Calculated properties

## c-elemental silicon, Au at a substitutional site, charge +1, spin 1, about Cs symmetry, nucleus: Si with 4 Si at 2.34 to 2.37 Å, 3.92 Å from the atom with the most spin
PBEsol on HSE06 geometries results
remark: the ground state is unsure
atomic spin population (Voronoi partitioning): 0.030 electrons

## monoclinic HfO2 (P21/c), In on Hf's site, charge +1, spin 1, about C1 symmetry, nucleus: In with 7 O at 2.08 to 2.50 Å, part of the defect, 2.21 Å from the atom with the most spin
PBEsol on HSE06 geometries results
remark: a lower, rearranged state exists
atomic spin population (Voronoi partitioning): 0.000 electrons